According to r2SCAN, Sc3GeN [Pm-3m, No. 221] has an atomic volume of 16.4 Å^3/atom.
According to r2SCAN, Ir8Pd3Hg3ZnGa3Al6 [Pmm2] has a calculated band gap E_g of 0.00 eV.
According to r2SCAN+U, FeAl7Mo8O24 [Pm] has a formation energy of -2.47 eV per atom.
At the G0W0 with spin-orbit coupling level, SnPb3O5 [Pmc21, No. 26] shows a calculated band gap E_g of 3.39 eV.
At the r2SCAN+rVV10 level, ScTe2 [Immm, No. 71] shows an atomic volume of 27.0 Å^3/atom.
At the TASK level, Al3CaC2N [P63/mmc, No. 194] shows a calculated direct–fundamental bandgap difference (TASK) of 0.86 eV.
At the r2SCAN level, the (-212) surface of Sc7O6N2 [P-1] shows a surface energy per unit area of 1.25 J m⁻².
According to r2SCAN+rVV10, a (101)-oriented surface of Lu2PbSe4 [Pnma, No. 62] has a surface energy per unit area of 0.76 J m⁻².
According to r2SCAN, Cu2PdAuO4 [Pnnm] has an elastic shear modulus of 31 GPa and a tensile modulus of 86 GPa.
At the HSEsol level, ordered Cs2NaLiCuGaSe2.5S1.5 [C2, No. 5] shows a calculated band gap E_g of 2.67 eV.
According to r2SCAN, Ir2W [Cmcm, No. 63] has a formation energy of -0.34 eV per atom.
At the r2SCAN level, TcW7TaLu15O48 [P1, No. 1] shows a formation energy of -3.22 eV per atom.